[PBE+D3(BJ)] As2SeTe2 in R-3m (remark: doubtful: the gap is so narrow that the bands may be inverted): hole conductivity effective mass (directional harmonic mean) = 0.088 m₀
[PBE] NaLiClBr in R3m, -2.25% uniaxial strain along [0001] (remark: doubtful): hole conductivity effective mass (directional harmonic mean) = 1.070 m₀